Calculated properties

When the (010) surface plane of titanium tin oxide (TiSnO₄) (No. 65) (film 6.7 angstroms in thickness) is calculated with DFT-PBE, the calculated band gap is 2.42 eV.